{"formula": "BiPaO4", "sg": "I41/amd", "case": "(101) surface", "xc": "r²SCAN", "surface energy σ [J m⁻²]": 0.76}
{"formula": "PtTl", "sg": "P6/mmm", "case": "(0001) surface, another cut", "xc": "r²SCAN+rVV10", "surface energy σ [J m⁻²]": 0.89}
{"formula": "BiSc2SbO6", "sg": "R3", "case": "(02-21) surface", "xc": "r²SCAN", "surface energy σ [J m⁻²]": 0.98}
{"formula": "RuWV6 (100) surface", "sg": "I4/mmm", "xc": "r²SCAN", "surface energy σ [J m⁻²]": 2.97}